Calculated properties

The ruthenium interstitial (Ru(i)) in monoclinic HfO2 (net spin 1 μB at charge +3 and 2 μB at charge +2) was studied in HSE06 (remark: the spin is unsure), where its configuration-coordinate difference ΔQ between the q = +3 and q = +2 equilibrium geometries equals 4.06 amu^½ Å and its largest atom displacement on changing charge state, +3/+2 equals 0.48 Å.